Simulation summary

CoNi3Si4 [Pm] by DFT-PBE → calculated density 5.957 g/cm3, mean NN distance 2.280 Å, cell length a 5.215 Å, b 3.245 Å, c 5.721 Å, interaxial angle β in the conventional cell 90.16 °
HfTi3O8 [C2/m] by DFT-PBEsol → directionally averaged hole effective mass (harmonic mean) 2.923 mₑ
Ge2SiN4 [P21/m], +2.4% biaxial strain in the (001) plane by DFT (LDA) → cell volume per atom 12 A^3/atom
InGaAl6N8 [Pm], +1.2% uniaxial strain along [010] by DFT-PBEsol → strain energy Es 1.360 meV/atom, uniaxial tensile stress (negative in compression) 3.336 GPa